{"formula": "CoNi2Al4(0 0 1) surface", "sg": "C2/m, #12", "case": "12.4-Å-thick slab", "xc": "PBEsol", "surface energy [J/m²]": 2.5}
{"formula": "AgHg2InS4(0 1 0) surface", "sg": "Cm, #8", "case": "6.2-Å-thick slab", "xc": "PET-MAD-S 1.6+D3(BJ) (machine-learned potential)", "surface energy [J/m²]": 0.4}